α-cristobalite SiO2(101) with 4.9 single silanols per nm², band of the bend of OH bonded to Si (mixed with the Si-O stretch of OH bonded to Si; the higher in wavenumber of 2 such; one mode per cell) at the reacting site before the step O-HfCl3* + HCOOH → O-HfCl2(O2CH)* + HCl (earlier: HfCl4 binds at O-H and loses Cl as HCl), 1.6 nm² cell by PBEsol (remark: not checked against measurements; rough, from few k-points) -> infrared intensity per cell, sum of the two in-plane polarizations 93 km/mol